Task: estimate the PBEsol ΔSCF on r2SCAN+rVV10 geometries result for a P atom (bonded to 3 Cl, and to 2 Si of the surface) of intact adsorbed PCl3 on clean NiSi(010) surface (indexed in Pnma with b as the shortest axis) (at a coverage of 0.89/nm²) (remark: not checked against measurements; the thin slab distorts; the surface is metastable, as it has a lower form; at best metastable, as a reacted form is lower).
Answer: EB(P 2p3/2) + Φ(adsorbate-free surface) − EB(P 2p3/2 of P bonded to 3 Cl in gas-phase PCl3) -4.05 eV